Computed values

When gaseous AlH3(OH2)⁺ (doublet, cation of: aquatrihydridoaluminium) is calculated with ωB97X-D3(BJ), the length of the shortest bond between central Al and ligand H is 1.547 Å, the maximum centre-to-ligand Al–H distance is 1.669 Å, the interatomic distance d(Al-O) is 1.886 Å, the minimum bond angle θ(H–Al–H) is 58 degrees, the widest angle at aluminum between two Al–H bonds is 137 degrees and the smallest H–Al–O bond angle is 104 degrees.